Calculated properties

trigonal Zn$_{3}$SeS$_{2}$ (P3m1) by r2SCAN+rVV10 → bulk modulus K 76 GPa
triclinic Fe$_{5}$Mn$_{2}$ (P$\bar{1}$) by r²SCAN → ΔH$_{f}$ 0.11 eV per atom
orthorhombic Ca$_{5}$Sb$_{2}$Te$_{2}$ (Cmce) by HSE06 → theoretical E$_{g}$ 1.32 eV
Ca2Pt2Pb (Fdd2) by r²SCAN → shear modulus μ 25 GPa, tensile modulus 68 GPa